Computed values

compound & system & theory & remark & result \\
\hline
zircon-type ZrSiO$_{4}$ & pair made of a N atom occupying an O lattice site and an Y atom occupying a Zr lattice site, charge 0, spin 1, about Cs symmetry, nucleus: N with 1 Si at 1.78 Å, 1 Zr at 2.26 Å and 1 Y at 2.69 Å, part of the defect and with the most spin & PBEsol on HSE06 geometries & - & isotropic ¹⁴N hyperfine coupling a 16.1 MHz; axial ¹⁴N hyperfine coupling b (A∥ = a + 2b) -18.3 MHz; quadrupole coupling eQVzz/h of ¹⁴N -4.61 MHz; net spin on the atom (in its Voronoi cell) 1.517 electrons \\
gaseous ZrCp(NH2) & name: amido(cyclopentadienyl)zirconium & binary-encounter-Bethe (BEB) theory on G0W0 levels//ωB97X-D3(BJ) & not checked against measurements & peak total electron-impact ionization cross section 21.9 Å²; electron energy at the peak of the ionization cross section 66 eV \\
4H-SiC & S atom occupying a Si lattice site, 4H polytype, charge state 0, point group Cs & r²SCAN & - & mean distance from S to 3 C neighbours (for the defect's S) 1.811 Å; net spin moment 0 μB \\
beta-Ga$_{2}$O$_{3}$ & Tc atom occupying a Ga lattice site, charge +1, spin 3/2, on the Ga site with 6 O at a mean 2.00 Å, about Cs symmetry, nucleus: Ga with 4 O at 1.82 to 1.89 Å, 3.45 Å from the atom with the most spin, mean of 2 alike & DD-PBE0 on HSE06 geometries & - & quadrupole coupling eQVzz/h of ⁶⁹Ga 21.0 MHz; net spin on the atom (in its Voronoi cell) 0.003 electrons \\